First-principles data

Crystal	Space group	Functional	Result
K4VF6	R-3c	HSE06	maximum absolute local magnetic moment on V (atomic-sphere integration) 2.28 Bohr magnetons
AgAsBa2	#225	r2SCAN+rVV10 shifted to the HSE06 gap	long-wavelength index of refraction 4.50; optical permittivity ε_opt 20.2; refractive index at a wavelength of 589 nm 2.80; optical absorption edge at 1 μm⁻¹ (direct transitions only) 0.83 eV; calculated onset–gap separation (E_onset − E_gap) 0.34 eV; optical absorption edge at 10 μm⁻¹ (direct transitions only) 0.87 eV
ordered SrAu2Ge1.5Si0.5	#115	r²SCAN	minimum Au–Ge interatomic distance 2.57 Å; minimum Au–Si interatomic distance 2.59 Å; minimum Sr–Ge interatomic distance 3.39 Å
Br6KLi2Np	#146	r2SCAN+rVV10	electron density-of-states effective mass 24 m_e; Nc at room temperature 3e+21 cm^-3; separation between the lowest conduction band and the next one of the same spin 0.07 eV; exchange splitting between the conduction band minima of the two spin channels 0.79 eV; hole DOS mass mdh 22 m_e; effective valence band density of states (300 K) 2.6e+21 cm^-3
YIn4	Imma	r²SCAN	unscreened free-carrier plasma energy ħω_p 4.34 eV; smallest principal value of unscreened ħω_p 4.22 eV; lowest plasmon energy 11.89 eV; localized surface plasmon resonance quality factor −ε1/ε2 at 633 nm 0.67; opaque-surface solar absorptance α_sol 25 %; visible light transmittance of a 10 nm film 14 %
C2H6N2O	#19	r2SCAN+rVV10	principal EFG component Vzz at the O site -12.3 ×10²¹ V/m²; quadrupole asymmetry parameter for oxygen 0.97; abs(CQ) for O 7.59 MHz; frequency of the uppermost O NQR line 2.02 MHz
AsPdSr	#109	r²SCAN	formation energy -1.08 eV/atom
In3Rh4Sn	#139	r²SCAN	plasma energy 5.61 eV; Fermi velocity vF (rms) 7.83 ×10⁵ m/s; ρλ 13.3 ×10⁻¹⁶ Ω m²; lowest plasma frequency ωp 4.78 eV; largest intraband plasma frequency 6.99 eV; figure of merit ρλ along the optimal transport axis 8.67 ×10⁻¹⁶ Ω m²
C9H4Cl3IO	#2	r2SCAN+rVV10	average Bader volume per C atom 10.3 Å³; average Bader volume per H atom 5.5 Å³; average Bader volume per O atom 13.0 Å³; average Bader volume per I atom 42.3 Å³; average Bader volume per Cl atom 29.6 Å³
LaScAu4In2	R-3m	r²SCAN	ε2^inter(0.5 eV) 87; ε2^inter(0.75 eV) 55; ε2^inter(1 eV) 47; ε2^inter(1.25 eV) 35; ε2^inter(1.5 eV) 24; ε2^inter(2 eV) 12
F6InK2V	#2	r2SCAN+U	volume magnetization μ0M 0.14 T
BLiO3Rb2	#5	r²SCAN	average Bader volume per Rb atom 24.1 Å³; average Bader volume per Li atom 3.0 Å³; average Bader volume per B atom 1.7 Å³; average Bader volume per O atom 17.5 Å³